| crystal | symmetry | system | theory | remark | result |
|---|---|---|---|---|---|
| Zr2Se3S | - | sheet, -1.5% biaxial strain in its plane | DFT (PBE) | doubtful: the gap is so narrow that the bands may be inverted | average electron effective mass 0.32 m0 |
| Zn4S3O | No. 8 | - | DFT (PBEsol) | - | minimum first-shell coordination distance d_min of O 2.008 Å; largest O–ligand distance in the first coordination shell 2.114 Å |
| B32 LiCd | - | - | PET-OMAD-S (machine-learned potential) | - | formation energy per atom -0.28 eV per atom |
| ordered GaSe0.5S0.5 | - | two-dimensional structure, isotropic in-plane strain of +4.5% | DFT (PBEsol) | - | avg. NN distance rNN 2.444 Å; geometric thickness (center to center of the outermost atoms) 4.566 Å; minimum first-shell coordination distance d_min of Ga 2.419 Å; largest Ga–ligand distance in the first coordination shell 2.491 Å |